Computed values

Ag4PtAu in P-3m1, no. 164, 1 + 1 superlattice; EAM (force field); G_VRH: 37.85 GPa; VRH-averaged elastic modulus E: 103.4 GPa; elastic tensor component C11: 213.7 GPa; elastic tensor component C12: 116.6 GPa; elastic tensor component C13: 85.66 GPa; elastic tensor component C33: 168.0 GPa
ZrTiSe2H2Br2 in R3m, no. 160, 1 + 1 superlattice; PET-OMAD-S+D3(BJ) (machine-learned potential); G_VRH: 31.98 GPa; VRH-averaged elastic modulus E: 79.87 GPa; elastic tensor component C11: 158.0 GPa; elastic tensor component C12: 46.07 GPa; elastic tensor component C13: 14.03 GPa; elastic tensor component C33: 66.75 GPa
CsRbZn2P2 in P-3m1, no. 164; PET-OMat-S (machine-learned potential); G_VRH: 21.10 GPa; VRH-averaged elastic modulus E: 52.28 GPa; elastic tensor component C11: 93.01 GPa; elastic tensor component C12: 27.00 GPa; elastic tensor component C13: 7.96 GPa; elastic tensor component C33: 49.46 GPa
TaNbCr2C2 in P3m1, no. 156; PET-OMat-S (machine-learned potential); G_VRH: 98.90 GPa; VRH-averaged elastic modulus E: 258.9 GPa; elastic tensor component C11: 410.2 GPa; elastic tensor component C12: 130.5 GPa; elastic tensor component C13: 139.6 GPa; elastic tensor component C33: 394.0 GPa
Co2Cu3Pd3 in Pmmn, no. 59, 2 + 2 superlattice; EAM (force field); G_VRH: 46.01 GPa; VRH-averaged elastic modulus E: 125.3 GPa; Voigt-Reuss-Hill Poisson ratio ν_VRH: 0.361; speed of sound (longitudinal, polycrystalline): 4.591 km s⁻¹; polycrystalline transverse sound velocity: 2.138 km s⁻¹; Debye temperature derived from elastic moduli: 305.3 K
B1 ZnO; PBEsol+D3(BJ); G_VRH: 76.92 GPa; VRH-averaged elastic modulus E: 204.5 GPa; elastic tensor component C11: 287.8 GPa; elastic tensor component C12: 155.4 GPa; elastic tensor component C44: 85.01 GPa; Voigt-Reuss-Hill Poisson ratio ν_VRH: 0.329 [experimental value: ZnO (hexagonal, P63mc): shear modulus = 45 GPa (293 K, polycrystal average from single-crystal data); ZnO (wurtzite, P63mc): Young's modulus = 124 GPa (Voigt average from measured single-crystal stiffnesses), Poisson's ratio = 0.353 (single crystal, average computed from measured stiffnesses)]
Co4Pd in Immm; MACE-MPA-0 (machine-learned potential); G_VRH: 90.81 GPa; VRH-averaged elastic modulus E: 233.5 GPa; Γ-point frequency of the computational cell's topmost phonon branch: 228.7 cm⁻¹; Voigt-Reuss-Hill Poisson ratio ν_VRH: 0.286; speed of sound (longitudinal, polycrystalline): 5.648 km s⁻¹; polycrystalline transverse sound velocity: 3.094 km s⁻¹
YLu in P-3m1, 2 + 2 superlattice; MACE-MPA-0 (machine-learned potential); G_VRH: 22.94 GPa; VRH-averaged elastic modulus E: 59.63 GPa; Voigt-Reuss-Hill Poisson ratio ν_VRH: 0.300; speed of sound (longitudinal, polycrystalline): 3.348 km s⁻¹; polycrystalline transverse sound velocity: 1.791 km s⁻¹; Debye temperature derived from elastic moduli: 190.3 K
Pt6SnPb in Fm-3m, no. 225, 1 + 1 superlattice; PET-OMat-S (machine-learned potential); G_VRH: 45.22 GPa; VRH-averaged elastic modulus E: 125.2 GPa; Voigt-Reuss-Hill Poisson ratio ν_VRH: 0.384; speed of sound (longitudinal, polycrystalline): 3.640 km s⁻¹; polycrystalline transverse sound velocity: 1.580 km s⁻¹; Debye temperature derived from elastic moduli: 206.1 K
Nb6InSn in Pm-3, no. 200, 1 + 1 superlattice; SevenNet-l3i5 (machine-learned potential); G_VRH: 42.43 GPa; VRH-averaged elastic modulus E: 117.0 GPa; Γ-point frequency of the computational cell's topmost phonon branch: 190.9 cm⁻¹; Voigt-Reuss-Hill Poisson ratio ν_VRH: 0.379; speed of sound (longitudinal, polycrystalline): 5.025 km s⁻¹; polycrystalline transverse sound velocity: 2.218 km s⁻¹
MoPt2-type VPt2 in Immm; PET-MAD-S 1.6 (machine-learned potential); G_VRH: 100.3 GPa; VRH-averaged elastic modulus E: 261.1 GPa; Voigt-Reuss-Hill Poisson ratio ν_VRH: 0.301; speed of sound (longitudinal, polycrystalline): 4.565 km s⁻¹; polycrystalline transverse sound velocity: 2.434 km s⁻¹; Debye temperature derived from elastic moduli: 332.6 K
Pt2Mg3Ag3 in R-3m, no. 166, 1 + 1 superlattice; EAM (force field); G_VRH: 19.87 GPa; VRH-averaged elastic modulus E: 54.68 GPa; Voigt-Reuss-Hill Poisson ratio ν_VRH: 0.376; speed of sound (longitudinal, polycrystalline): 3.290 km s⁻¹; polycrystalline transverse sound velocity: 1.467 km s⁻¹; Debye temperature derived from elastic moduli: 189.1 K
Mn2CoNiSi2 in P21/c, 2 + 2 superlattice; PET-OMat-S (machine-learned potential); G_VRH: 82.57 GPa; VRH-averaged elastic modulus E: 210.5 GPa; Voigt-Reuss-Hill Poisson ratio ν_VRH: 0.275; speed of sound (longitudinal, polycrystalline): 6.362 km s⁻¹; polycrystalline transverse sound velocity: 3.547 km s⁻¹; Debye temperature derived from elastic moduli: 514.1 K
Sr2RuNbO6 in Fm-3m, no. 225; SevenNet-l3i5 (machine-learned potential); G_VRH: 64.39 GPa; VRH-averaged elastic modulus E: 171.7 GPa; elastic tensor component C11: 303.2 GPa; elastic tensor component C12: 105.3 GPa; elastic tensor component C44: 47.97 GPa; Voigt-Reuss-Hill Poisson ratio ν_VRH: 0.333
BSiGeAs in I2_12_12_1, no. 24, 1 + 1 superlattice; PET-MAD-S 1.6 (machine-learned potential); G_VRH: 68.49 GPa; VRH-averaged elastic modulus E: 166.8 GPa; Γ-point frequency of the computational cell's topmost phonon branch: 691.0 cm⁻¹; Voigt-Reuss-Hill Poisson ratio ν_VRH: 0.218; calculated Vickers hardness (empirical relation): 10.34 GPa; speed of sound (longitudinal, polycrystalline): 6.463 km s⁻¹
ordered Sr0.5Ca0.5O in R-3m, no. 166, 1 + 1 superlattice; rigid-ion Morse (force field); G_VRH: 52.00 GPa; VRH-averaged elastic modulus E: 132.0 GPa; Voigt-Reuss-Hill Poisson ratio ν_VRH: 0.269; speed of sound (longitudinal, polycrystalline): 6.142 km s⁻¹; polycrystalline transverse sound velocity: 3.453 km s⁻¹; Debye temperature derived from elastic moduli: 461.8 K
Al6N3P2As in Pm, no. 6; SevenNet-0 (machine-learned potential); G_VRH: 37.89 GPa; VRH-averaged elastic modulus E: 101.0 GPa; Voigt-Reuss-Hill Poisson ratio ν_VRH: 0.332; calculated Vickers hardness (empirical relation): 5.722 GPa; speed of sound (longitudinal, polycrystalline): 6.957 km s⁻¹; polycrystalline transverse sound velocity: 3.489 km s⁻¹
Pd4Si in Cmmm, no. 65; PET-OMat-S (machine-learned potential); G_VRH: 46.31 GPa; VRH-averaged elastic modulus E: 126.1 GPa; Voigt-Reuss-Hill Poisson ratio ν_VRH: 0.362; speed of sound (longitudinal, polycrystalline): 4.698 km s⁻¹; polycrystalline transverse sound velocity: 2.186 km s⁻¹; Debye temperature derived from elastic moduli: 293.6 K [experimental value: Pd4Si (amorphous): shear modulus = 35.5 GPa (293 K), Young's modulus = 88 GPa, Poisson's ratio = 0.416 (293 K)]
Ga4AsPSb2 in C2/m, no. 12, 1 + 1 superlattice; MACE-MPA-0 (machine-learned potential); G_VRH: 24.32 GPa; VRH-averaged elastic modulus E: 63.37 GPa; Voigt-Reuss-Hill Poisson ratio ν_VRH: 0.303; speed of sound (longitudinal, polycrystalline): 3.711 km s⁻¹; polycrystalline transverse sound velocity: 1.972 km s⁻¹; Debye temperature derived from elastic moduli: 238.3 K
PdNi3 in P63/mmc; EAM (force field); G_VRH: 51.84 GPa; VRH-averaged elastic modulus E: 139.1 GPa; elastic tensor component C11: 237.5 GPa; elastic tensor component C12: 131.6 GPa; elastic tensor component C13: 83.74 GPa; elastic tensor component C33: 248.0 GPa
Zr3AlB in Pm-3m, no. 221; PET-OMat-S (machine-learned potential); G_VRH: 78.68 GPa; VRH-averaged elastic modulus E: 192.3 GPa; elastic tensor component C11: 241.1 GPa; elastic tensor component C12: 52.45 GPa; elastic tensor component C44: 69.71 GPa; Γ-point frequency of the computational cell's topmost phonon branch: 604.0 cm⁻¹
Nb3Co in Pm-3n, no. 223; SevenNet-0 (machine-learned potential); G_VRH: 49.46 GPa; VRH-averaged elastic modulus E: 137.2 GPa; elastic tensor component C11: 287.4 GPa; elastic tensor component C12: 159.6 GPa; elastic tensor component C44: 41.64 GPa; Γ-point frequency of the computational cell's topmost phonon branch: 225.1 cm⁻¹
MgSiAsP in P-4, no. 81, 2 + 2 superlattice; PET-MAD-S 1.6 (machine-learned potential); G_VRH: 33.41 GPa; VRH-averaged elastic modulus E: 85.77 GPa; Voigt-Reuss-Hill Poisson ratio ν_VRH: 0.283; speed of sound (longitudinal, polycrystalline): 6.105 km s⁻¹; polycrystalline transverse sound velocity: 3.356 km s⁻¹; Debye temperature derived from elastic moduli: 396.6 K
AgCuAlGaSe2Te2 in P2, no. 3, 2 + 2 superlattice; PET-OMat-S+D3(BJ) (machine-learned potential); G_VRH: 18.98 GPa; VRH-averaged elastic modulus E: 51.15 GPa; Voigt-Reuss-Hill Poisson ratio ν_VRH: 0.347; speed of sound (longitudinal, polycrystalline): 3.836 km s⁻¹; polycrystalline transverse sound velocity: 1.855 km s⁻¹; Debye temperature derived from elastic moduli: 210.5 K
FeCo4Pt in Amm2, no. 38; PET-OMat-S (machine-learned potential); G_VRH: 78.44 GPa; VRH-averaged elastic modulus E: 201.2 GPa; Voigt-Reuss-Hill Poisson ratio ν_VRH: 0.283; speed of sound (longitudinal, polycrystalline): 4.783 km s⁻¹; polycrystalline transverse sound velocity: 2.633 km s⁻¹; Debye temperature derived from elastic moduli: 382.6 K
Pd2AlSn in Pmc2_1, no. 26, 1 + 1 superlattice; MACE-MPA-0 (machine-learned potential); G_VRH: 32.37 GPa; VRH-averaged elastic modulus E: 87.26 GPa; Γ-point frequency of the computational cell's topmost phonon branch: 272.9 cm⁻¹; Voigt-Reuss-Hill Poisson ratio ν_VRH: 0.348; speed of sound (longitudinal, polycrystalline): 4.086 km s⁻¹; polycrystalline transverse sound velocity: 1.973 km s⁻¹
Fe2CoAl2Ga2 in Cmm2, no. 35, 2 + 2 superlattice; PET-OMat-S (machine-learned potential); G_VRH: 92.02 GPa; VRH-averaged elastic modulus E: 228.5 GPa; Voigt-Reuss-Hill Poisson ratio ν_VRH: 0.241; speed of sound (longitudinal, polycrystalline): 6.427 km s⁻¹; polycrystalline transverse sound velocity: 3.752 km s⁻¹; Debye temperature derived from elastic moduli: 524.1 K
CsSrSb in P4/nmm, no. 129; PET-OMAD-S (machine-learned potential); G_VRH: 6.65 GPa; VRH-averaged elastic modulus E: 17.51 GPa; elastic tensor component C11: 29.91 GPa; elastic tensor component C12: 4.72 GPa; elastic tensor component C13: 11.90 GPa; elastic tensor component C33: 26.32 GPa
HfTiZnN in P2/m, no. 10, 1 + 1 superlattice; PET-OMAD-S (machine-learned potential); G_VRH: 82.49 GPa; VRH-averaged elastic modulus E: 206.9 GPa; Voigt-Reuss-Hill Poisson ratio ν_VRH: 0.254; speed of sound (longitudinal, polycrystalline): 5.240 km s⁻¹; polycrystalline transverse sound velocity: 3.009 km s⁻¹; Debye temperature derived from elastic moduli: 413.5 K
Cu2AuGaSe2S2 in P-42m, no. 111, 2 + 2 superlattice; MACE-MPA-0 (machine-learned potential); G_VRH: 15.56 GPa; VRH-averaged elastic modulus E: 43.14 GPa; Voigt-Reuss-Hill Poisson ratio ν_VRH: 0.386; speed of sound (longitudinal, polycrystalline): 3.747 km s⁻¹; polycrystalline transverse sound velocity: 1.614 km s⁻¹; Debye temperature derived from elastic moduli: 195.6 K
NpAlGa in P6/mmm, no. 191, 1 + 1 superlattice; MACE-MPA-0 (machine-learned potential); G_VRH: 39.44 GPa; VRH-averaged elastic modulus E: 99.64 GPa; elastic tensor component C11: 114.3 GPa; elastic tensor component C12: 69.94 GPa; elastic tensor component C13: 42.29 GPa; elastic tensor component C33: 101.1 GPa
antifluorite Mg2C; r2SCAN; G_VRH: 88.39 GPa; VRH-averaged elastic modulus E: 204.1 GPa; elastic tensor component C11: 299.8 GPa; elastic tensor component C12: -2.28 GPa; elastic tensor component C44: 60.80 GPa; Voigt-Reuss-Hill Poisson ratio ν_VRH: 0.154